compound; space group; system; measured; method; result
ZnSe (zinc(II) selenide); -; under uniaxial strain of +3% in the [111] direction; "unstrained ZnSe (F-43m): thermal conductivity 0.19 W/(cm K) (298 K); unstrained ZnSe (cubic, F-43m): thermal conductivity 18 W/(m K) (single crystal)"; r²SCAN; "mean lattice thermal conductivity at 300 K 15.50 W/(m K); lattice thermal conductivity along the c axis at 300 K 15.17 W/(m K); mean lattice thermal conductivity at 300 K with a single isotope of each element 16.44 W/(m K)"
HfO2; P42/nmc; -1.2% biaxial strain in the (001) plane; "unstrained HfO2 (monoclinic, P21/c): thermal conductivity 1.67 W/(m K) (311 K); unstrained HfO2 (phase not stated): thermal conductivity 1.1 W/(m K) (298 K), thermal conductivity 1.14 W/(m K) (298 to 698 K)"; PET-OMAD-S (machine-learned potential); "mean lattice thermal conductivity at 300 K 5.221 W/(m K); lattice thermal conductivity across the c axis at 300 K 5.617 W/(m K); lattice thermal conductivity along the c axis at 300 K 4.430 W/(m K); mean lattice thermal conductivity at 300 K with a single isotope of each element 5.227 W/(m K)"